Simulation summary

Calculations on a Ga atom (bonded to 5 O; 3.65 Å from the defect) at interstitial H (charge +1; as a hydroxyl; nearest metals Ga at 2.5 Å, Zn at 2.6 Å, Zn at 2.8 Å, In at 2.9 Å and In at 2.9 Å) in amorphous In-Ga-Zn oxide (In:Ga:Zn = 2:3:1) with HSE06 on r2SCAN geometries (remark: such values missed their lab check; a learned potential made the glass) yield a nuclear quadrupole coupling constant C_Q of ⁷¹Ga of -11.2 MHz. With r²SCAN, we obtain for a Ga atom (bonded to 5 O; 3.65 Å from the defect) at an O vacancy holding two H (charge 0; as two H on metals; the missing O was bonded to 3 Ga; nearest metals Ga at 1.8 Å, Ga at 1.9 Å, Ga at 2.0 Å, Ga at 2.8 Å and Ga at 3.2 Å) in non-crystalline Ga2O3 (remark: such values missed their lab check; a learned potential made the glass; the sign means little, as η is near 1) a nuclear quadrupole coupling constant C_Q of ⁷¹Ga of 18.1 MHz and a quadrupolar asymmetry of 0.96. Calculations on a Ga atom (neighbours O at 1.86, 1.89 and 1.94 Å; H at 1.57 Å; nearest metal Ga at 2.78 Å; 1.57 Å from the defect) at an O vacancy holding one H (charge +1; as H on metal; the missing O was bonded to 2 Ga and 1 Zn; nearest metals Ga at 1.8 Å, Zn at 2.0 Å, Ga at 2.8 Å, Zn at 3.3 Å and Ga at 3.5 Å) in amorphous multicomponent oxide with In, Ga and Zn cations in a mole ratio of 1:3:2 with HSE06 on r2SCAN geometries (remark: such values missed their lab check; a learned potential made the glass; includes a lasting rearrangement of the glass; the sign means little, as η is near 1) yield a nuclear quadrupole coupling constant C_Q of ⁷¹Ga of -23.0 MHz and a quadrupolar asymmetry of 0.90. With r²SCAN, we obtain for a Ga atom (bonded to 5 O; 3.84 Å from the defect) at interstitial H (charge -1; as H on metal; nearest metals Ga at 1.5 Å, Ga at 2.3 Å, Ga at 2.9 Å, Ga at 3.3 Å and In at 3.4 Å) in amorphous oxide of In and Ga in the atomic ratio 1:5 (remark: such values missed their lab check; a learned potential made the glass; usually not the lowest form at this charge) a nuclear quadrupole coupling constant C_Q of ⁷¹Ga of 17.2 MHz and a quadrupolar asymmetry of 0.81. Calculations on a Ga atom (bonded to 4 O; 3.53 Å from the defect) at an O vacancy with one H 4.2 Å away (charge -1; as H on metal; the missing O was bonded to 1 In and 3 Zn; the metals nearest to the vacant site are Ga at 1.5 Å, In at 1.8 Å, Zn at 2.5 Å, Zn at 2.6 Å and Zn at 3.3 Å) in amorphous multicomponent oxide with In, Ga and Zn cations in a mole ratio of 1:1:4 with LAK on r2SCAN geometries (remark: such values missed their lab check; a learned potential made the glass; metals trap two of the electrons, and in HSE06 such forms are almost never as stable as charge +1) yield a nuclear quadrupole coupling constant C_Q of ⁷¹Ga of -13.1 MHz. Calculations on a Ga atom (bonded to 4 O; 3.80 Å from the defect) at an O vacancy with one H 3.4 Å away (charge -1; as H on metal; the missing O was bonded to 1 Ga and 3 Zn; the metals nearest to the vacant site are Zn at 1.5 Å, Ga at 1.6 Å, Zn at 2.8 Å, Zn at 3.3 Å and Zn at 3.4 Å) in amorphous In-Ga-Zn oxide (In:Ga:Zn = 1:1:2) with LAK on r2SCAN geometries (remark: such values missed their lab check; a learned potential made the glass; metals trap two of the electrons, and in HSE06 such forms are almost never as stable as charge +1) yield a nuclear quadrupole coupling constant C_Q of ⁷¹Ga of 19.9 MHz. Calculations on a Ga atom (bonded to 5 O at 1.86 to 2.03 Å) in amorphous multicomponent oxide with In, Ga and Zn cations in a mole ratio of 1:4:1 (non-defective cell, melt-quench realization 3) with r2SCAN with semicore states (remark: such values missed their lab check; a learned potential made the glass; the sign means little, as η is near 1) yield a nuclear quadrupole coupling constant C_Q of ⁷¹Ga of -9.7 MHz. With r²SCAN, we obtain for a Ga atom (neighbours O at 1.78, 1.87, 1.94 and 1.95 Å; nearest metal Ga at 2.84 Å; 3.63 Å from the defect) at an O vacancy (charge +2; the missing O was bonded to 3 Ga; nearest metals Ga at 2.3 Å, Ga at 2.4 Å, Ga at 2.7 Å, Zn at 2.9 Å and Ga at 3.1 Å) in amorphous oxide of Ga and Zn in the atomic ratio 2:1 (remark: such values missed their lab check; a learned potential made the glass; includes a lasting rearrangement of the glass) a nuclear quadrupole coupling constant C_Q of ⁷¹Ga of -29.1 MHz and a quadrupolar asymmetry of 0.73. With LAK on r2SCAN geometries, we obtain for a Ga atom (bonded to 4 O at 1.77 to 1.88 Å) in amorphous In-Ga oxide (In:Ga = 1:1) (defect-free, quenched sample 8) (remark: such values missed their lab check; a learned potential made the glass; the sign means little, as η is near 1) a nuclear quadrupole coupling constant C_Q of ⁷¹Ga of 17.2 MHz. Calculations on a Ga atom (bonded to 4 O; 3.84 Å from the defect) at an O vacancy with one H 2.9 Å away (charge -1; as H on metal; the missing O was bonded to 1 In, 1 Ga and 2 Zn; the metals nearest to the vacant site are Ga at 1.7 Å, In at 1.9 Å, Zn at 2.2 Å, Zn at 2.3 Å and In at 3.6 Å) in amorphous multicomponent oxide with In, Ga and Zn cations in a mole ratio of 3:2:1 with r²SCAN (remark: such values missed their lab check; a learned potential made the glass; it may ionize in a larger cell; metals trap two of the electrons, and in HSE06 such forms are almost never as stable as charge +1) yield a nuclear quadrupole coupling constant C_Q of ⁷¹Ga of 13.1 MHz and a quadrupolar asymmetry of 0.10. Calculations on a Ga atom (bonded to 4 O; 2.96 Å from the defect) at an O vacancy (charge +2; the missing O was bonded to 2 In and 1 Ga; nearest metals In at 1.4 Å, In at 2.5 Å, Zn at 2.9 Å, Ga at 3.0 Å and Zn at 3.3 Å) in amorphous multicomponent oxide with In, Ga and Zn cations in a mole ratio of 5:1:3 with HSE06 on r2SCAN geometries (remark: such values missed their lab check; a learned potential made the glass; includes a lasting rearrangement of the glass; the sign means little, as η is near 1) yield a nuclear quadrupole coupling constant C_Q of ⁷¹Ga of 10.4 MHz. Calculations on a Ga atom (bonded to 4 O; 2.97 Å from the defect) at interstitial H (charge -1; as a hydroxyl; nearest metals Ga at 2.4 Å, In at 2.5 Å, Ga at 2.7 Å, Zn at 2.7 Å and In at 2.7 Å) in amorphous multicomponent oxide with In, Ga and Zn cations in a mole ratio of 2:1:1 with r²SCAN (remark: such values missed their lab check; a learned potential made the glass; metals trap two of the electrons, and in HSE06 such forms are almost never as stable as charge +1; includes a lasting rearrangement of the glass) yield a nuclear quadrupole coupling constant C_Q of ⁷¹Ga of -17.5 MHz and a quadrupolar asymmetry of 0.40. Calculations on a Ga atom (bonded to 5 O; 3.33 Å from the defect) at an O vacancy holding two H (charge +2; as one H on metal and a hydroxyl; the missing O was bonded to 2 In, 1 Ga and 1 Zn; nearest metals Zn at 2.0 Å, In at 2.2 Å, In at 2.3 Å, Ga at 2.5 Å and In at 3.4 Å) in amorphous In-Ga-Zn oxide (In:Ga:Zn = 1:2:1) with r²SCAN (remark: such values missed their lab check; a learned potential made the glass) yield a nuclear quadrupole coupling constant C_Q of ⁷¹Ga of 13.0 MHz and a quadrupolar asymmetry of 0.61. With r²SCAN, we obtain for a Ga atom (neighbours O at 1.82, 1.83 and 1.88 Å; H at 1.63 Å; nearest metal Ga at 3.03 Å; 1.63 Å from the defect) at an O vacancy holding one H (charge -1; as H on metal; the missing O was bonded to 1 Ga and 2 Zn; nearest metals Ga at 1.7 Å, Zn at 2.0 Å, Zn at 2.3 Å, Zn at 2.8 Å and Ga at 3.6 Å) in amorphous oxide of Ga and Zn in the atomic ratio 1:1 (remark: such values missed their lab check; a learned potential made the glass; it may ionize in a larger cell; metals trap two of the electrons; the sign means little, as η is near 1) a nuclear quadrupole coupling constant C_Q of ⁷¹Ga of -9.2 MHz and a quadrupolar asymmetry of 0.97. With HSE06 on r2SCAN geometries, we obtain for a Ga atom (bonded to 4 O; 3.93 Å from the defect) at an O vacancy holding two H (charge +2; as one H on metal and a hydroxyl; the missing O was bonded to 1 In and 2 Ga; nearest metals Ga at 1.8 Å, Ga at 2.0 Å, In at 2.6 Å, In at 3.3 Å and In at 3.3 Å) in amorphous oxide of In and Ga in the atomic ratio 2:1 (remark: such values missed their lab check; a learned potential made the glass; includes a lasting rearrangement of the glass) a nuclear quadrupole coupling constant C_Q of ⁷¹Ga of 28.5 MHz. Calculations on a Ga atom (neighbours O at 1.81, 1.82 and 1.82 Å; H at 1.74 Å; nearest metal Ga at 3.03 Å; 1.74 Å from the defect) at an O vacancy holding one H (charge +1; as H on metal; the missing O was bonded to 2 Ga and 1 Zn; nearest metals Ga at 1.9 Å, Ga at 2.0 Å, Zn at 2.6 Å, Zn at 3.0 Å and Zn at 3.4 Å) in amorphous Ga-Zn oxide (Ga:Zn = 1:5) with r²SCAN (remark: such values missed their lab check; a learned potential made the glass) yield a nuclear quadrupole coupling constant C_Q of ⁷¹Ga of 29.0 MHz and a quadrupolar asymmetry of 0.51. Calculations on a Ga atom (bonded to 4 O; 2.71 Å from the defect) at an O vacancy (charge +2; the missing O was bonded to 3 Ga; nearest metals Ga at 2.0 Å, Ga at 2.1 Å, Ga at 2.7 Å, Ga at 2.7 Å and Zn at 3.2 Å) in amorphous oxide of Ga and Zn in the atomic ratio 5:1 with LAK on r2SCAN geometries (remark: such values missed their lab check; a learned potential made the glass) yield a nuclear quadrupole coupling constant C_Q of ⁷¹Ga of -27.0 MHz. Calculations on a Ga atom (bonded to 4 O; 3.88 Å from the defect) at an O vacancy with one H 2.7 Å away (charge -1; as H on metal; the missing O was bonded to 2 In and 2 Zn; the metals nearest to the vacant site are In at 1.7 Å, Zn at 1.9 Å, In at 2.0 Å, Zn at 2.7 Å and Ga at 3.6 Å) in amorphous In-Ga-Zn oxide (In:Ga:Zn = 5:1:6) with r²SCAN (remark: such values missed their lab check; a learned potential made the glass; it may ionize in a larger cell; metals trap two of the electrons, and in HSE06 such forms are almost never as stable as charge +1) yield a nuclear quadrupole coupling constant C_Q of ⁷¹Ga of 7.4 MHz and a quadrupolar asymmetry of 0.63. With HSE06 on r2SCAN geometries, we obtain for a Ga atom (bonded to 4 O; 2.69 Å from the defect) at interstitial H (charge -1; as a hydroxyl; nearest metals Zn at 2.3 Å, Zn at 2.4 Å, Ga at 2.7 Å, Zn at 2.9 Å and Ga at 3.0 Å) in amorphous multicomponent oxide with In, Ga and Zn cations in a mole ratio of 2:1:3 (remark: such values missed their lab check; a learned potential made the glass; it may ionize in a larger cell; metals trap two of the electrons, and in HSE06 such forms are almost never as stable as charge +1) a nuclear quadrupole coupling constant C_Q of ⁷¹Ga of 18.9 MHz. Calculations on a Ga atom (bonded to 4 O; 3.68 Å from the defect) at an O vacancy (charge +2; the missing O was bonded to 1 In and 2 Ga; nearest metals Ga at 1.7 Å, Ga at 2.0 Å, In at 2.5 Å, Ga at 3.0 Å and Ga at 3.0 Å) in amorphous oxide of In and Ga in the atomic ratio 1:2 with r²SCAN (remark: such values missed their lab check; a learned potential made the glass) yield a nuclear quadrupole coupling constant C_Q of ⁷¹Ga of 16.3 MHz and a quadrupolar asymmetry of 0.74. With r²SCAN, we obtain for a Ga atom (bonded to 4 O; 2.63 Å from the defect) at interstitial H (charge -1; as H on metal; nearest metals Ga at 1.7 Å, Zn at 1.7 Å, Ga at 2.6 Å, Zn at 2.9 Å and Zn at 3.3 Å) in amorphous oxide of Ga and Zn in the atomic ratio 1:2 (remark: such values missed their lab check; a learned potential made the glass; usually not the lowest form at this charge) a nuclear quadrupole coupling constant C_Q of ⁷¹Ga of 10.4 MHz and a quadrupolar asymmetry of 0.71. Calculations on a Ga atom (bonded to 4 O; to 6 O without the defect; 2.49 Å from the defect) at an O vacancy holding one H (charge +1; as H on metal; the missing O was bonded to 3 In and 1 Ga; nearest metals In at 2.0 Å, In at 2.4 Å, Ga at 2.5 Å, In at 2.6 Å and In at 2.8 Å) in amorphous In-Ga oxide (In:Ga = 3:1) with HSE06 on r2SCAN geometries (remark: such values missed their lab check; a learned potential made the glass; includes a lasting rearrangement of the glass) yield a nuclear quadrupole coupling constant C_Q of ⁷¹Ga of 28.3 MHz. Calculations on a Ga atom (bonded to 4 O; 3.19 Å from the defect) at interstitial H (charge -1; as H on metal; nearest metals In at 1.8 Å, Zn at 2.0 Å, In at 2.6 Å, Ga at 3.0 Å and Ga at 3.2 Å) in amorphous In-Ga-Zn oxide (In:Ga:Zn = 4:1:1) with r²SCAN (remark: such values missed their lab check; a learned potential made the glass; usually not the lowest form at this charge) yield a nuclear quadrupole coupling constant C_Q of ⁷¹Ga of 11.4 MHz and a quadrupolar asymmetry of 0.47.